[B2GP-PLYP-D3(BJ)//ωB97X-D3(BJ)] gas-phase dissociative electron attachment e⁻ + Cu(dmap)2 → Cu(dmap)⁻ + dmap, dmap: 1-dimethylamino-2-propoxo (remark: not checked against measurements): thermochemical threshold energy at 0 K = 2.97 eV
[detailed balance with unit sticking on rev-vdW-DF2] SiCl4 on the Si-terminated (10-12) surface of NbSi2 (remark: this method missed its lab check on binding energies): log10 of the desorption rate constant in s⁻¹ (200 °C) = 12.0, log10 of the desorption rate constant in s⁻¹ (300 °C) = 12.5, log10 of the desorption rate constant in s⁻¹ (400 °C) = 12.9
[ωB97M-V/C-PCM//B3LYP-D4] aqueous reaction of [B(OH)2F-F]⁻ with H2O, aided by HF, that breaks the B–F bond, 3 further explicit waters, etchant at 1 mol/L, dissociative path (remark: this method missed its lab check; the change with temperature is unreliable): log10 of the Eyring rate per bond in s⁻¹ (80 °C, 1 mol/L of etchant) = 2.1
[LAK] Pt-Pb compound PtPb2 (#140), r2SCAN structure: ballistic conductance per area (across the (001) plane) = 0.425 ×10¹⁵ S/m², ballistic conductance per area (across the (100) plane) = 0.589 ×10¹⁵ S/m², ballistic conductance per area (across the (110) plane) = 0.591 ×10¹⁵ S/m², ballistic conductance per area (across the (101) plane) = 0.499 ×10¹⁵ S/m², ballistic conductance per area (across the (111) plane) = 0.527 ×10¹⁵ S/m²